Formula & System & Method & Remark & Result \\
\hline
GaN with Si3N4 films on its polar faces & N atom (bonded to 2 Si at 1.73 Å and 1 Ga at 1.94 Å; 2.6 Å from the defect's centre; 1.2 Å into the amorphous Si3N4 from the interface at the Ga face (0001) of GaN) at an N vacancy (charge 0; spin moment 1 μB; 3.4 Å into the amorphous Si3N4 from the interface at the Ga face (0001) of GaN) in a stack & PBEsol ΔSCF on HSE06 geometries & atoms' shifts narrowly missed their lab check; one small model of the interface; includes this model's interface dipole & nitrogen 1s chemical shift excluding final-state screening, referred to the average photoemission line inside the GaN without the defect -0.80 eV; ΔE_B(N 1s), final-state component, referred to the average line inside the GaN in the defect-free structure 0.42 eV \\
bare TiN(100) & N atom (bonded to 2 C and Zr, and to Ti of the surface; N-C 1.46 to 1.47 Å, N-Zr 2.33 Å, N-surface Ti 2.26 Å; one of 2 alike) of intact adsorbed ZrCp(NMe2)3, coverage 0.86 per nm² & r2SCAN ΔSCF on r2SCAN+rVV10 geometries & not checked against measurements & initial-state part of the N 1s shift (relative to N bonded to 2 C and Zr in gaseous ZrCp(NMe2)3, a mean over 3 such atoms, after adding the adsorbate-free surface's work function) 0.83 eV \\